Simulation summary

crystal	case	method	remark	infrared intensity (per cell, field normal to the surface) [km/mol]
hydroxylated MgO(111), with 13.1 bridging OH per nm²	band of the bend of OH bonded to three Mg (the higher in wavenumber of 2 such; 4 modes per cell) at the reacting site after the step O-H* + HfCl4 → O-HfCl3* + HCl, 0.9 nm² cell	rev-vdW-DF2	not checked against measurements; the product may have lower forms	50